DFT results

hexagonal Ta3VN4 in P-6m2 was studied in SG4, where its heat of formation equals -1.25 eV atom⁻¹.
CdInSbSe in R3m was studied in PBEsol, where its heat of formation equals -0.29 eV atom⁻¹.
L12 TiAl3 in Pm-3m was studied in BLYP (remark: doubtful: it includes the strain energy of another functional's geometry), where its heat of formation equals -0.36 eV atom⁻¹. In experiments on TiAl3 (I4/mmm), the formation enthalpy is -34 kcal/mol.
monoclinic BaSi2 in C2/m was studied in PBEsol, where its heat of formation equals -0.38 eV atom⁻¹. Experiment gives BaSi2 (Pnma) a formation enthalpy of -0.529 eV/atom (298 K).